DFT results

1. Hf4In2N7Sc (C2/m), Pb-for-In substitution (Pb_In), 1 out of 4: vdW-DF2 (remark: doubtful: it includes the strain energy of another functional's geometry) substitution energy 0.53 eV
2. AlV3 (Pm-3n), Ir-for-Al substitution (Ir_Al), 1 out of 8: PET-OMat-S (machine-learned potential) substitution energy -2.03 eV
3. AlGeNi (F-43m), Zn-for-Ni substitution (Zn_Ni), 1 out of 8: vdW-DF-cx (remark: doubtful: it includes the strain energy of another functional's geometry) substitution energy 1.47 eV
4. Mg2Ge (magnesium germanide) (P31m), Pb-for-Mg substitution (Pb_Mg) (4-fold site), 1 out of 18: HSE06 substitution energy 1.64 eV
5. Hf4SSe6Te (P3m1), I substituting for Se (site 6 of 6), 1 in 24: r2SCAN+D3(BJ)-ATM substitution energy 0.72 eV
6. AuCs2Sb (Cmcm), Te-for-Sb substitution (Te_Sb), 1 out of 8: PBEsol substitution energy -0.11 eV
7. Au4Ti (C2/m), Ru-for-Ti substitution (Ru_Ti), 1 out of 6: WC (remark: doubtful: it includes the strain energy of another functional's geometry) substitution energy 3.22 eV
8. Hf5PtZn4 (P4/mmm), Al-for-Zn substitution (Al_Zn) (next to 8 Hf, 1 Pt and 5 Zn), 1 out of 16: SevenNet-0 (machine-learned potential) (remark: doubtful: it relaxed to a cell whose proportions differ from the given one's by over 8%) substitution energy -0.51 eV
9. Si3Y5 (P63/mcm), Hf-for-Y substitution (Hf_Y) (8-fold site), 1 out of 20: r2SCAN+SOC substitution energy 0.59 eV
10. As2Ge2Te5 (P-3m1), Ag-for-Te substitution (Ag_Te) (next to 3 As), 1 out of 20: SCAN+rVV10 substitution energy 1.07 eV
11. Ga6RuSr2 (P-3), Zn-for-Ga substitution (Zn_Ga), 1 out of 18: r2SCAN substitution energy 0.41 eV
12. Ag2PdY3 (P4/mmm), Ni-for-Pd substitution (Ni_Pd), 1 out of 4: r2SCAN+rVV10 substitution energy 1.20 eV
13. CdNaTe2Tl (C2/m), In-for-Cd substitution (In_Cd), 1 out of 6: HSE06 (remark: doubtful: it includes the strain energy of another functional's geometry) substitution energy 0.88 eV
14. Zr3O (R-3c), Pb substituting for Zr, 1 in 24: PET-OMAD-S (machine-learned potential) substitution energy 0.90 eV
15. rock-salt niobium carbide (Fm-3m), Mg-for-Nb substitution (Mg_Nb), 1 out of 16: r2SCAN (remark: doubtful) substitution energy 1.93 eV
16. GaIn6 (C2/m), Si-for-In substitution (Si_In) (next to 2 Ga and 10 In), 1 out of 24: HSE06 (remark: doubtful) substitution energy 1.11 eV
17. B11 TiAg (P4/nmm), Pb substituting for Ti, 1 in 16: PET-OMat-S (machine-learned potential) substitution energy 0.82 eV
18. Al5V4 (I4/mmm), Mn-for-vanadium substitution (Mn_V), 1 out of 12: BEEF-vdW (remark: doubtful: it includes the strain energy of another functional's geometry) substitution energy 0.49 eV
19. trirutile O6Ta2V, F-for-O substitution (F_O) (site 2 of 2), 1 out of 24: HSE06 (remark: not the ground state) substitution energy 0.77 eV
20. Pt2Si3 (P63/mmc), Cd substituting for Pt, 1 in 12: HSE06 substitution energy 3.61 eV
21. 2H-WTe2 (P63/mmc), Ni substituting for W, 1 in 8: r2SCAN+rVV10 (remark: doubtful) substitution energy 1.62 eV
22. AgS3Ta (Cmcm), Mg-for-Ag substitution (Mg_Ag), 1 out of 6: r2SCAN-L (remark: doubtful: it includes the strain energy of another functional's geometry) substitution energy -1.53 eV
23. TaMo3S7Se (P3m1), Cl substituting for Se, 1 in 4: PET-OMAD-S (machine-learned potential) (remark: doubtful: it includes the strain energy of another functional's geometry) substitution energy 0.30 eV
24. SiSn3Zr5 (P63/mcm), Al-for-Si substitution (Al_Si), 1 out of 4: HSE06 substitution energy 1.05 eV